Calculated properties

formation of AlCl2* and Cl* from AlCl3* on the Al/Ni-terminated NiAl(110) slab with CH2CHCH2 preadsorbed at a surface density of 3.2 nm⁻², surface cell area 0.94 nm² by rev-vdW-DF2 (remark: the surface itself rearranges) -> Al-Cl distance in the transition state (breaking bond) 3.06 Å, magnitude of the transition state's imaginary frequency (rigid slab) 86 cm-1, net Bader charge on the adsorbate in the transition state -0.17 e, zero-point correction to the forward barrier -0.01 eV
the reaction Al(C2H5)2Cl* → Al(C2H5)2* + Cl* on Al/Cu-terminated η2-CuAl(001) (axes b < c < a) by rev-vdW-DF2 -> Al-Cl distance in the transition state (breaking bond) 5.42 Å, magnitude of the transition state's imaginary frequency (rigid slab) 30 cm-1, net Bader charge on the adsorbate in the transition state -0.63 e, zero-point correction to the forward barrier -0.01 eV